compound	symmetry	case	theory	remark	result
monoclinic HfO2	P2_1/c	H_{i}–F_{i}	HSE06 hybrid DFT	F_i–H_i can rearrange into a lower defect; the host may rearrange around F_i(0); F_i can rearrange into a lower defect	complex binding energy (neutral pair from neutral constituents, energy released on pairing) 4.87 eV
MgO	-	Ti_{Mg}–N_{O}	HSE06 hybrid DFT	N_O(+4) may not be converged	complex binding energy (Fermi energy at the valence band edge, energy released on pairing) -1.55 eV